Computed values

1. NiAs-type MgSe, biaxial ε_∥ = -1.5%, (0001) plane: HSE12 volume 19.8 Å³ per atom
2. Br₂ClCs₃ [Cmcm, No. 63]: r²SCAN volume 46.7 Å³ per atom